[r2SCAN+rVV10] lead cadmium indium bromide (PbCdInBr₅) [No. 15]: field gradient Vzz (Pb) = -13.4 ×10²¹ V/m², field gradient's asymmetry (Pb) = 0.07, field gradient Vzz (Cd) = -4.07 ×10²¹ V/m², field gradient's asymmetry (Cd) = 0.16, field gradient Vzz (In) = 6.72 ×10²¹ V/m², field gradient's asymmetry (In) = 0.31
[r²SCAN] BaSi₆ON₈ [No. 44]: electron density of states mass = 1.9 m_e, effective density of conduction states at 300 K = 6.7e+19 per cm³, distance to the next conduction band = 0.61 eV, hole mass = 2.5 m_e, hole density of states mass = 3.0 m_e, effective density of valence states at 300 K = 1.3e+20 per cm³